{"formula": "bare TiN(100)", "case": "reaction Mn(EtCp)2 → Mn(EtCp)* + EtCp* (Mn(EtCp)2 = bis(ethylcyclopentadienyl)manganese), 1.16 nm² cell, gas at 10 Pa", "xc": "transition-state theory on r2SCAN+rVV10", "remark": "this method missed its lab check on sticking probabilities; a higher saddle may lie on the way; a lower path may exist; a structure isn't fully relaxed; crowded by its periodic images; the adsorbed molecule has a nearly broken bond; the gas's spin state is unsure", "log10 of the forward rate per site in s⁻¹, ignoring the reverse reaction (250 °C)": 4.2}
{"formula": "bare W(110)", "case": "reaction MoCl5 → MoCl4* + Cl* at a full inhibitor layer of imidazole (bound by imidazole → C3H3N2* + ½ H2; 6.1 per nm²), less one molecule per cell,, 1.48 nm² cell, gas at 10 Pa", "xc": "transition-state theory on r2SCAN+rVV10", "remark": "not checked against measurements; each molecule is taken to wait as the bound ion; the adsorbed precursor is ionized, so this holds only at about one per cell; the inhibitors move aside, over an unknown barrier; with estimated vibrations", "log10 of the forward rate per site in s⁻¹, ignoring the reverse reaction (400 °C)": 4.1}
{"formula": "bare cubic TaN(100), distorted", "case": "reaction MoCl5 → MoCl4* + Cl*, 1.54 nm² cell, gas at 10 Pa", "xc": "transition-state theory on r2SCAN+rVV10", "remark": "this method missed its lab check on sticking probabilities; a structure isn't fully relaxed; from a constrained structure, not a true saddle; includes a rearrangement of the surface; the ideal slab's distortion is peculiar to this cell; with estimated vibrations", "log10 of the forward rate per site in s⁻¹, ignoring the reverse reaction (250 °C)": 3.7}
{"formula": "bare Mo(110) slab", "case": "reaction [O]* + MoOF4 → F* + [O]MoOF3* at a full inhibitor layer of acetic acid (bound by AcOH → C2H3O* + O* + ½ H2; 3.9 per nm²), 10 Pa gas pressure, 1.54 nm² cell", "xc": "transition-state theory on r2SCAN+rVV10", "remark": "not checked against measurements; with estimated vibrations", "log10 of the forward rate per site in s⁻¹, ignoring the reverse reaction (400 °C)": 4.2}